DFT results

TiNb3CN3 (space group Pm-3m), P substituting for C, 1 in 4
functional: hybrid DFT (HSE06)
remark: doubtful: it includes the strain energy of another functional's geometry
substitutional energy: 2.1 eV

monoclinic Fe2TiO5 (iron(III) titanate) (space group No. 15), Co replacing Fe, 1 of 8 replaced
functional: DFT (r2SCAN)
substitutional energy: 1.5 eV

tetragonal Ta4CoP (space group No. 97), Te replacing P, 1 of 4 replaced
functional: DFT (LDA)
remark: doubtful: it includes the strain energy of another functional's geometry
substitutional energy: 3.5 eV

HfTaVSi6 (space group P2), Nb substituting for Ta, 1 in 4
functional: MS-B86bl
remark: doubtful: it includes the strain energy of another functional's geometry
substitutional energy: -0.2 eV

monoclinic In6N3PAs2 (space group No. 8), O replacing N (site 2 of 3), 1 of 9 replaced
functional: DFT-PBEsol
remark: doubtful
substitutional energy: -2.4 eV

monoclinic InGaN2 (space group No. 6), Zn replacing Ga (site 2 of 3), 1 of 6 replaced
functional: PBEsol+D3(BJ)
remark: doubtful: it includes the strain energy of another functional's geometry
substitutional energy: 2.3 eV

Cu2Sb-type MnAlGe (space group P4/nmm), As substituting for Ge, 1 in 8
functional: DFT (LDA)
remark: doubtful: it includes the strain energy of another functional's geometry
substitutional energy: -0.1 eV

monoclinic HfTaSn2S8 (space group No. 12), Sb replacing Sn, 1 of 4 replaced
functional: PET-MAD-S 1.6 (machine-learned potential)
remark: doubtful: it includes the strain energy of another functional's geometry
substitutional energy: 1.2 eV

Sc5Co2As (space group Fmmm), Pb substituting for As, 1 in 4
functional: PET-OMAD-S (machine-learned potential)
substitutional energy: 1.8 eV

monoclinic In3Ga2P5 (space group No. 5), Ge replacing P (site 1 of 3), 1 of 15 replaced
functional: hybrid DFT (HSE06)
remark: doubtful: it includes the strain energy of another functional's geometry
substitutional energy: 2.0 eV

tetragonal CsNaMg2Sb2 (space group No. 99), Bi replacing Sb (site 2 of 2), 1 of 8 replaced
functional: r²SCAN-L
remark: doubtful: it includes the strain energy of another functional's geometry
substitutional energy: 0.4 eV

Ag2HgI4 (space group P-42m), Al substituting for Hg, 1 in 4
functional: MACE-MPA-0 (machine-learned potential)
substitutional energy: -0.8 eV

In6AlP6As (space group R3m), Sn substituting for In (site 1 of 6), 1 in 18
functional: r²SCAN+D3(BJ)
remark: doubtful
substitutional energy: 1.4 eV

2H-TaS2 (space group P63/mmc), P substituting for S, 1 in 16
functional: DFT (LDA)
remark: doubtful: it includes the strain energy of another functional's geometry
substitutional energy: 2.0 eV

monoclinic PdGeS3 (space group No. 12), Ga replacing Ge, 1 of 6 replaced
functional: rVV10
substitutional energy: -0.1 eV

FeSi2 (space group P4/mmm), Be substituting for Fe, 1 in 8
functional: DFT (LDA)
remark: doubtful: it includes the strain energy of another functional's geometry
substitutional energy: 2.4 eV

Al2BP2As (space group P3m1), Si substituting for As (next to 4 Al), 1 in 8
functional: MACE-MPA-0+D3(BJ) (machine-learned potential)
substitutional energy: 1.6 eV

wurtzite-kesterite CZSiS, Ge replacing Si, 1 of 4 replaced
functional: DFT (LDA)
remark: doubtful: it includes the strain energy of another functional's geometry
substitutional energy: 0.9 eV

orthorhombic Sr4MgZn3 (space group No. 25), Hf replacing Sr (next to 2 Mg and 5 Zn), 1 of 16 replaced
functional: r²SCAN+SOC
remark: doubtful: it includes the strain energy of another functional's geometry
substitutional energy: 1.5 eV

ilmenite-type sodium manganese trichloride, Fe replacing Mn, 1 of 6 replaced
functional: DFT-PBEsol
substitutional energy: 1.3 eV

polar orthorhombic zirconium oxide, In replacing Zr, 1 of 8 replaced
functional: DFT-PBEsol
substitutional energy: 7.8 eV

trigonal Hg2Zn4S3Se3 (space group No. 156), Cd replacing Hg (site 2 of 2), 1 of 8 replaced
functional: DFT (r2SCAN)
substitutional energy: -1.2 eV

L12 Ni3Sn (space group No. 221), Be replacing Ni, 1 of 24 replaced
functional: hybrid DFT (HSE06)
substitutional energy: -0.2 eV

trigonal Au4AgCu2Sn5 (space group No. 156), Zn replacing Au (site 2 of 4), 1 of 12 replaced
functional: PET-OMat-S (machine-learned potential)
substitutional energy: 0.5 eV

orthorhombic CaCu2O3 (space group No. 59), Pd replacing Cu, 1 of 16 replaced
functional: r²SCAN+SOC
remark: doubtful: it includes the strain energy of another functional's geometry
substitutional energy: 0.5 eV

epsilon-Fe2N-type tungsten hemicarbide, Ti replacing W, 1 of 18 replaced
functional: r²SCAN+rVV10
substitutional energy: -2.0 eV

SrAgCuSi2 (space group I-4m2), Zn substituting for Si, 1 in 10
functional: DFT-PBEsol
substitutional energy: 0.7 eV

B20 nickel monosilicide (space group No. 198), Cu replacing Ni, 1 of 16 replaced
functional: LAK
remark: doubtful: it includes the strain energy of another functional's geometry
substitutional energy: 1.5 eV

orthorhombic TiRuSi (space group No. 62), As replacing Si, 1 of 8 replaced
functional: r²SCAN+rVV10
remark: doubtful: it includes the strain energy of another functional's geometry
substitutional energy: 0.1 eV

CdSiP2 (space group I-42d), Se substituting for Cd, 1 in 10
functional: hybrid DFT (HSE06)
substitutional energy: 2.4 eV

wolframite-type ScNbO4 (space group P2/c), Bi substituting for Nb, 1 in 4
functional: mBEEF
remark: doubtful: it includes the strain energy of another functional's geometry
substitutional energy: 7.4 eV

rhombohedral Ag2PbSnCl6 (space group No. 146), I replacing Cl (site 1 of 2), 1 of 24 replaced
functional: hybrid DFT (HSE06)
remark: doubtful: it includes the strain energy of another functional's geometry
substitutional energy: 0.6 eV